Computed values

With DFT (r2SCAN), we obtain for V_O with 2 added F near the a-HfO2/a-SiO2 interface (1.5 Å into the amorphous SiO2 from interface 1) (remark: one site in one model; not checked against measurements) a binding energy (positive if bound) relative to 2 separate atoms of interstitial F 4.8 Å into the amorphous SiO2 (Fermi level at the VBM of amorphous HfO2) of 5.44 eV, a binding energy (positive if bound) relative to 2 separate atoms of interstitial F 4.8 Å into the amorphous SiO2 (Fermi level at mid-gap of amorphous HfO2) of 5.44 eV and a binding energy (positive if bound) relative to 2 separate atoms of interstitial F 4.8 Å into the amorphous SiO2 (Fermi level at the CBM of amorphous HfO2) of 1.83 eV.